First-principles data

formula & system & theory & remark & (+2/+1) charge transition level above the VBM of monoclinic HfO$_{2}$ [eV] & thermodynamic transition level (+2/+1) below the monoclinic HfO$_{2}$ CBM [eV] & E(+2/+1) − E$_{V}$, with E$_{V}$ of amorphous SiO$_{2}$ [eV] & conduction band minimum of amorphous SiO$_{2}$ minus the (+2/+1) charge transition level [eV] \\
\hline
V_O near the m-HfO$_{2}$(001)/a-SiO$_{2}$ interface & site 3.4 Å inside monoclinic HfO$_{2}$, counted from interface 1, coordinated to 3 Hf & HSE06 & one site in one model; a metastable level; the defect moves or rebonds away from this site; a nearby site is lower; a lower state of another sort isn't counted; this method missed its lab check & 4.75 & 0.93 & 5.30 & 2.17 \\